{"formula": "monoclinic BeZnGe2N4", "sg": "Pc", "case": "(010) surface", "xc": "r2SCAN", "E_surf [J/m^2]": 1.97}
{"formula": "wulfenite (PbMoO4)", "sg": "I41/a", "case": "(112) surface", "xc": "r2SCAN", "E_surf [J/m^2]": 0.34}
{"formula": "Mo2Te3Se", "sg": "P3m1", "case": "(01-13) surface", "xc": "r2SCAN+rVV10", "remark": "may be polar", "E_surf [J/m^2]": 0.86}
{"formula": "RbGa3", "sg": "I-4m2", "case": "(101) surface", "xc": "r2SCAN", "remark": "may be polar", "E_surf [J/m^2]": 0.46}
{"formula": "tetragonal ZnCdTe2", "sg": "I-42d", "case": "(100) surface", "xc": "r2SCAN+rVV10", "E_surf [J/m^2]": 0.50}
{"formula": "rhombohedral Ga3Co6Mn6Ge", "sg": "R3m", "case": "(01-12) surface", "xc": "r2SCAN", "E_surf [J/m^2]": 2.14}
{"formula": "cubic Ni16Mg6As7", "sg": "Fm-3m", "case": "(100) surface, NM calculation", "xc": "r2SCAN", "E_surf [J/m^2]": 1.38}
{"formula": "V2RuB2", "sg": "Cmmm", "case": "(131) surface", "xc": "r2SCAN", "E_surf [J/m^2]": 3.39}